- trigonal TaWSe₂Te₂ in P3m1, +1% isotropic strain within the (0001) plane: rev-vdW-DF2 density of states within about 0.2 eV of the Fermi energy 0.518 states/eV per atom, energy difference ΔE with respect to the unstrained lattice 2.259 meV/atom, average in-plane stress (tensile positive) 1.620 GPa
- tetragonal ZnCdAl in P4mm, uniaxial strain ∥ [110]: -3%: PBEsol density of states within about 0.2 eV of the Fermi energy 0.276 states/eV per atom, mean Fermi velocity ⟨vF⟩ 10.31 10⁵ m/s, energy difference ΔE with respect to the unstrained lattice 5.552 meV/atom, stress along the uniaxial loading direction (positive for tension) -3.228 GPa
- orthorhombic ordered PdGe₀.₅Si₀.₅ in Pmn2₁, uniaxial strain ∥ [001]: +1.5%: PBE density of states within about 0.2 eV of the Fermi energy 0.282 states/eV per atom, energy difference ΔE with respect to the unstrained lattice 1.103 meV/atom, stress along the uniaxial loading direction (positive for tension) 1.563 GPa
- orthorhombic Si₂CSn in Pmm2, under 9 GPa pressure: optB86b-vdW density of states within about 0.2 eV of the Fermi energy 0.241 states/eV per atom, mean Fermi velocity ⟨vF⟩ 8.631 10⁵ m/s
- tetragonal ThBi₂ in P4/nmm: r2SCAN (remark: doubtful) density of states within about 0.2 eV of the Fermi energy 0.382 states/eV per atom
- InSbTe3 in Cm, at 1 GPa: LDA density of states within about 0.2 eV of the Fermi energy 0.294 states/eV per atom
- tetragonal CuAl₃ in P4/mmm: PBE density of states within about 0.2 eV of the Fermi energy 0.302 states/eV per atom
- Hf2ZrTiN4 in Cm, +3% biaxial strain in the (001) plane: PBE density of states within about 0.2 eV of the Fermi energy 0.372 states/eV per atom